Within PBEsol ΔSCF on r2SCAN+rVV10 geometries, a surface Ti atom (bonded to 6 N; 3.4 Å below the surface's top heavy atom; one of 12 alike) of TiN(111), with a full layer of O in the places of the next N (remark: its lab check passed, but had no case like this; an idealized termination; its calibration, in a metal, may not carry over) is found to have a BE(Ti 2p3/2) relative to the Fermi edge with single-line experimental calibration of 454.68 eV. Within r2SCAN ΔSCF on r2SCAN+rVV10 geometries, a surface Ti atom (bonded to 8 Si, and to Cl and Si of the adsorbate; 0.1 Å above the adsorbate-free surface's top heavy atom; one of 2 alike) beside reacted Si2Cl6 (split into Cl2Si2 (on Si and Ti), 3 × Cl (on Ti) and Cl (on Si and Ti)) on bare C54-phase TiSi2(001) (adsorbate coverage of 0.64 per nm²) (remark: its lab check passed, but had no case like this; the thin slab distorts; the surface is metastable, as it has a lower form; its calibration, in a metal, may not carry over; other products may be lower) is found to have a BE(Ti 2p3/2) relative to the Fermi edge with single-line experimental calibration of 454.16 eV.